{"compound": "Cd3Cu", "space_group": "Pmm2", "system": "on the lattice of Ag3Cu", "method": "r2SCAN+D4", "remark": "doubtful", "mean Fermi speed [10⁵ m/s]": 13.45}